Calculated properties

Task: estimate the r2SCAN+U result for TlFeO2 (Pnma).
Answer: ρ_calc 7.24 g/cm3

Q: What does r2SCAN give for Sc₂ZrN₃ (P-3m1, trigonal)?
A: The ρ_calc is 5.33 g/cm3, the E_hull (compound itself excluded from the hull) is 11 meV per atom, the cohesive energy Ec is 6.82 eV per atom and the electronic density of states at the Fermi level N(EF) is 0.16 per eV per atom.

Task: estimate the r2SCAN result for Cs₂Rb₂K₂O (I4₁/acd, tetragonal).
Answer: ρ_calc 1.92 g/cm3, E_hull (compound itself excluded from the hull) 41 meV per atom, cohesive energy Ec 1.52 eV per atom and electronic density of states at the Fermi level N(EF) 0.55 per eV per atom

Task: estimate the r2SCAN+rVV10 result for Na₂ZnSiS₄ (Pc, monoclinic).
Answer: ρ_calc 2.61 g/cm3, E_hull (compound itself excluded from the hull) 29 meV per atom and cohesive energy Ec 3.74 eV per atom

Q: What does r2SCAN+rVV10 give for Hg₄BeTe₅ (I-4, tetragonal)?
A: The ρ_calc is 7.58 g/cm3, the E_hull (compound itself excluded from the hull) is 10 meV per atom and the cohesive energy Ec is 2.13 eV per atom.

Q: What does r2SCAN give for HfZn₂As₂I₂ (P-3m1, trigonal)?
A: The ρ_calc is 5.85 g/cm3, the E_hull (compound itself excluded from the hull) is 135 meV per atom, the cohesive energy Ec is 3.08 eV per atom and the electronic density of states at the Fermi level N(EF) is 0.11 per eV per atom.

Task: estimate the r2SCAN result for La₃BiO₇ (Cmcm, orthorhombic).
Answer: ρ_calc 6.96 g/cm3, E_hull (compound itself excluded from the hull) -62 meV per atom and cohesive energy Ec 6.02 eV per atom

Q: What does r2SCAN give for BaIr₂P₂ (I4/mmm, tetragonal)?
A: The ρ_calc is 9.70 g/cm3, the E_hull (compound itself excluded from the hull) is 28 meV per atom, the cohesive energy Ec is 5.59 eV per atom and the electronic density of states at the Fermi level N(EF) is 0.49 per eV per atom.

Q: What does r2SCAN+rVV10 give for olivine-type Ca₂GeS₄?
A: The ρ_calc is 2.67 g/cm3, the E_hull (compound itself excluded from the hull) is -21 meV per atom and the cohesive energy Ec is 4.57 eV per atom.
As measured, it has a density of 2.58 g/cm³ (orthorhombic).

Q: What does r2SCAN give for tetragonal CdP₂?
A: The ρ_calc is 4.13 g/cm3, the E_hull (compound itself excluded from the hull) is -46 meV per atom and the cohesive energy Ec is 2.82 eV per atom.
Measurements on CdP2 (tetragonal) find a density of 4.19 g/cm³.

Q: What does r2SCAN+rVV10 give for As₂O₂S (P1, triclinic)?
A: The ρ_calc is 3.41 g/cm3, the E_hull (compound itself excluded from the hull) is 33 meV per atom and the cohesive energy Ec is 3.87 eV per atom.

Q: What does r2SCAN give for SrHf₂N₃ (P-3m1, trigonal)?
A: The ρ_calc is 10.17 g/cm3, the E_hull (compound itself excluded from the hull) is -9 meV per atom, the cohesive energy Ec is 6.57 eV per atom and the electronic density of states at the Fermi level N(EF) is 0.20 per eV per atom.

Task: estimate the r2SCAN result for TaSbO5 (P-1).
Answer: ρ_calc 7.68 g/cm3, E_hull (compound itself excluded from the hull) -25 meV per atom and cohesive energy Ec 5.77 eV per atom

Q: What does r2SCAN+rVV10 give for MgV₂S₄ (Pnnm, orthorhombic)?
A: The ρ_calc is 3.59 g/cm3, the E_hull (compound itself excluded from the hull) is 101 meV per atom and the cohesive energy Ec is 4.71 eV per atom.

Q: What does r2SCAN+rVV10 give for NaSn₂As₂ (R-3m, rhombohedral)?
A: The ρ_calc is 5.35 g/cm3, the E_hull (compound itself excluded from the hull) is -24 meV per atom, the cohesive energy Ec is 3.16 eV per atom and the electronic density of states at the Fermi level N(EF) is 0.30 per eV per atom.

Q: What does r2SCAN give for MgCo₆Ge₆ (P-62m, hexagonal)?
A: The ρ_calc is 8.12 g/cm3, the E_hull (compound itself excluded from the hull) is 47 meV per atom, the cohesive energy Ec is 4.19 eV per atom and the electronic density of states at the Fermi level N(EF) is 0.32 per eV per atom.

Q: What does r2SCAN+rVV10 give for CaGd₂ThAs₄ (Cmmm, orthorhombic)?
A: The ρ_calc is 7.02 g/cm3, the cohesive energy Ec is 5.34 eV per atom and the electronic density of states at the Fermi level N(EF) is 0.012 per eV per atom.

Q: What does rev-vdW-DF2 give for (NH₄)₂SiF₆ (Fm-3m, cubic)?
A: The ρ_calc is 1.82 g/cm3 and the E_hull (compound itself excluded from the hull) is 19 meV per atom.
In experiments on it, the density is 2.01 g/cm³.

Task: estimate the r2SCAN+U result for FeSO4 (Pnma).
Answer: ρ_calc 3.53 g/cm3 and E_hull (compound itself excluded from the hull) -63 meV per atom
As measured, FeSO4 (orthorhombic) has a density of 3.65 g/cm³ (298 K).

Task: estimate the r2SCAN result for IrSiP (Pmn2₁, orthorhombic).
Answer: ρ_calc 9.17 g/cm3, E_hull (compound itself excluded from the hull) 83 meV per atom and cohesive energy Ec 5.69 eV per atom

Q: What does r2SCAN+rVV10 give for Zn₃ZrSb₈O₁₇ (P1, triclinic)?
A: The ρ_calc is 5.84 g/cm3, the E_hull (compound itself excluded from the hull) is 51 meV per atom and the cohesive energy Ec is 4.51 eV per atom.

Q: What does r2SCAN give for Fe₃Co₄ (R-3, rhombohedral)?
A: The ρ_calc is 8.43 g/cm3, the E_hull (compound itself excluded from the hull) is 12 meV per atom, the cohesive energy Ec is 4.88 eV per atom and the electronic density of states at the Fermi level N(EF) is 0.60 per eV per atom.

Q: What does r2SCAN+rVV10 give for HfOS (Pnma, orthorhombic)?
A: The ρ_calc is 7.84 g/cm3, the E_hull (compound itself excluded from the hull) is 120 meV per atom and the cohesive energy Ec is 6.94 eV per atom.

Task: estimate the r2SCAN result for Cs₂Sr₂SbAsO₆ (P-3, trigonal).
Answer: ρ_calc 4.71 g/cm3, E_hull (compound itself excluded from the hull) -14 meV per atom and cohesive energy Ec 4.47 eV per atom